Task: estimate the ωB97M-V/SMD//B3LYP-D4 result for the cleavage of the Si-N bond in Si(OH)3-NHSiH3 (Si3N4 cluster model) by aqueous HF in the presence of H3PO4 (1 M pre-complexed etchant, +3 explicit H2O, associative route) (remark: this method missed its lab check; in ωB97M-V/SMD it lies below a neighboring minimum, so is no barrier from that side).
Answer: ΔG_TS2 relative to the free reactants (Si-N breaking, T = 25 °C) -7.6 kJ/mol